{"formula": "Nb2WO5I6", "sg": "C2", "case": "(401) surface plane", "xc": "r2SCAN+D4", "surface energy per unit area [J m⁻²]": 0.17}
{"formula": "Co6GaGe", "sg": "Fm-3m", "xc": "r2SCAN", "magnetization M [μB per atom]": 1.19}
{"formula": "1T-FeTe2", "xc": "r2SCAN+rVV10", "crystal density [g cm⁻³]": 7.01, "energy above the convex hull of competing phases [meV atom⁻¹]": 70, "cohesive energy Ec [eV atom⁻¹]": 3.34, "DOS at EF [per eV per atom]": 0.60, "observed": "FeTe2 (Pnnm): cohesive energy = 3.02 eV per atom (atomization enthalpy at 298 K, from formation enthalpy); FeTe2 (frohbergite, Pnnm): density = 8.094 g/cm³ (X-ray)"}
{"formula": "CaZnSnN2", "sg": "Pbca", "xc": "r2SCAN", "calculated Eg (direct) [eV]": 1.47}
{"formula": "HgGaAsTe", "sg": "P3m1", "case": "(11-20) surface plane", "xc": "r2SCAN", "surface energy per unit area [J m⁻²]": 0.15}
{"formula": "Ti4Fe3Pd4Sn4", "sg": "P-43m", "xc": "r2SCAN", "K0 [GPa]": 140}
{"formula": "Li2Mn(CO3)2(O2)", "sg": "P-1", "xc": "r2SCAN+U", "K0 [GPa]": 57}
{"formula": "Mo5N6", "sg": "P63/mcm", "xc": "r2SCAN", "crystal density [g cm⁻³]": 8.17, "cohesive energy Ec [eV atom⁻¹]": 5.77, "DOS at EF [per eV per atom]": 0.083}
{"formula": "Ni2Sc2Te5", "sg": "C2/m", "xc": "r2SCAN+rVV10", "enthalpy of formation [eV atom⁻¹]": -0.77}
{"formula": "KCuVOF5", "sg": "Cc", "xc": "r2SCAN+U", "remark": "the magnetic order is undecided", "magnetization M [μB per atom]": 0.00}
{"formula": "SrAg2As2O7", "sg": "C2", "xc": "AFQMC on cohesion (with the RPA's size correction)", "auxiliary-field QMC cohesive energy E_coh [eV atom⁻¹]": 4.26, "fraction of the cohesive energy due to electron correlation [%]": 48}
{"formula": "CPN3", "sg": "R32", "xc": "r2SCAN+rVV10", "cell volume per atom [Å³ per atom]": 10.1}